{"compound": "MoSSe", "space_group": "No. 8", "system": "two-dimensional crystal, 1-layer", "method": "r2SCAN+D3(BJ)", "calculated Eg (direct) [eV]": 1.687}
{"compound": "NiCu", "space_group": "No. 12", "system": "(100) surface, slab thickness = 9.9 Å", "method": "PBEsol", "E_vac − EF [eV]": 4.6}
{"compound": "Sc3BiO6", "space_group": "R3", "method": "PBEsol", "static relative permittivity": 28}
{"compound": "BaSrTiNbO6", "space_group": "No. 47", "method": "MACE-MPA-0 (machine-learned potential)", "bulk modulus K [GPa]": 162}
{"compound": "Ti2CuAl", "space_group": "Pmmm", "system": "(110) surface, 7.0 Å film", "method": "PBEsol", "remark": "doubtful: it includes the strain energy of another functional's geometry", "surface energy per unit area [J m-2]": 2.1}
{"compound": "PdSbTe", "space_group": "No. 198", "system": "(001) surface, slab thickness = 13.3 Å", "method": "r2SCAN", "remark": "doubtful: it includes the strain energy of another functional's geometry", "surface energy per unit area [J m-2]": 0.4}
{"compound": "Cs2SnI6", "space_group": "No. 225", "system": "(111) surface, slab thickness = 7.0 Å", "method": "PBE", "average distance from each atom to its closest neighbor [Å]": 3.154, "film thickness (nucleus to nucleus) [Å]": 3.377, "shortest interatomic distance [Å]": 2.917}
{"compound": "ordered Ge0.25Si0.75", "space_group": "No. 12", "system": "(100) surface, 12.6-Å-thick slab passivated with hydrogen", "method": "PBEsol", "ionization energy [eV]": 4.6}
{"compound": "Hf2IrAgSn2", "space_group": "No. 160", "system": "neutral interstitial Hf, supercell size: 24 atoms", "method": "PW91", "remark": "doubtful: the moment doesn't fit the electron count, so bands are partly filled on this k-mesh", "net magnetic moment of the simulation cell (spin only) [Bohr magnetons]": 1.556, "highest spin magnetic moment among all atomic sites [Bohr magnetons]": 0.580}
{"compound": "Ge2BiSb3Te8", "space_group": "No. 6", "system": "two-dimensional crystal, 1-layer", "method": "LDA", "remark": "doubtful", "ionization energy [eV]": 4.8}
{"compound": "KNaLi2Se2", "space_group": "No. 99", "system": "P at the Se position (site 1 of 2), biaxial ε∥ = +1% on (001), 12.5% P", "method": "PBEsol", "calculated width of the largest electronic gap close to EF [eV]": 1.424, "calculated HOMO-LUMO gap [eV]": 0.000}
{"compound": "ordered BaSn0.5Ge2.5", "space_group": "No. 38", "method": "PET-OMAD-S (machine-learned potential)", "Voigt–Reuss–Hill shear modulus [GPa]": 20.16, "Young's modulus E in the Hill approximation [GPa]": 51.06, "largest normal-mode wavenumber at the simulation cell's Brillouin-zone center [cm⁻¹]": 195.3, "formation energy referenced to the P63/mmc phases of BaSn3 and BaGe3 [meV per atom]": 21.12, "νH": 0.266, "isotropic aggregate VP [km/s]": 3.221}
{"compound": "Al4TeSeO2", "system": "two-dimensional crystal", "method": "r2SCAN", "formation energy from the elements [eV/atom]": -1.4}
{"compound": "CuAl3", "space_group": "No. 12", "system": "(010) surface, slab thickness = 5.6 Å", "method": "PBE", "remark": "doubtful", "electronic density of states near the Fermi level (within about 0.2 eV) [states/eV per atom]": 0.400}
{"compound": "B2 NiMn", "space_group": "No. 221", "system": "(110) surface, slab thickness = 12.2 Å", "method": "PBEsol", "magnetic moment [μB/atom]": 2.2}
{"compound": "BiSbSTe2", "space_group": "No. 160", "method": "optB88-vdW", "remark": "doubtful: it includes the strain energy of another functional's geometry", "formation energy from the elements [eV/atom]": -0.2}
{"compound": "Ba2SrO3", "space_group": "No. 164", "system": "La at the Ba position, La doping level: 25%", "method": "PW91", "remark": "doubtful", "net magnetic moment of the simulation cell (spin only) [Bohr magnetons]": 0.207, "highest spin magnetic moment among all atomic sites [Bohr magnetons]": 0.030}
{"compound": "WMo2", "system": "slab model of the (110) surface, about 9 Å thick, with rhenium in place of the outermost molybdenum", "method": "PBEsol", "calculated electronic band gap [eV]": 0.0}
{"compound": "HfMoN2", "space_group": "No. 187", "method": "BLYP", "calculated electronic band gap [eV]": 0.0}
{"compound": "In4S4TeSe", "space_group": "No. 1", "method": "PET-OMat-S (machine-learned potential)", "bulk modulus K [GPa]": 58}
{"compound": "Zr2GeSi3N8", "space_group": "No. 6", "method": "PBE", "mean Zr–neighbor distance (4 nearest neighbors) [Å]": 2.034}
{"compound": "ordered AlAs0.75P0.25", "space_group": "No. 215", "method": "PET-OMAD-S (machine-learned potential)", "bulk modulus K [GPa]": 71}
{"compound": "WVS2Se2", "space_group": "No. 187", "system": "Sb at the Se position, on 1 of 8 sublattice sites", "method": "PBE+D3(BJ)", "substitution energy E_sub [eV]": 1.5}
{"compound": "HgCd3S2Se2", "space_group": "P3m1", "system": "Cu substituting for Cd (next to 4 Se), 1 in 12", "method": "PBEsol", "cell length a [Å]": 4.185, "c [Å]": 13.77, "average bond length at the dopant site (4 nearest neighbors) [Å]": 2.399, "ΔV_atom/V_atom [%]": -2.226}